* Fe1 Ga1 O4 Zn1 in Imma, No. 74: HSE theoretical E_g^dir 3.05 eV
* Na1 O7 V3 in C2, No. 5: r²SCAN+U m_e* (DOS) 2.5 mₑ, N_C (300 K) 9.6e+19 cm^-3, energy separation to the next conduction band of the same spin 0.49 eV, opposite-spin CB edge relative to the overall CB minimum 0.53 eV, effective hole mass 2.9 mₑ, m_dh* 3.7 mₑ